First-principles data

According to ωB97M-V without VV10//ωB97X-D3(BJ), gaseous SnMe3 (name: trimethyltin) (remark: not checked against measurements) has a mean static electronic polarizability of 12.9 Å³.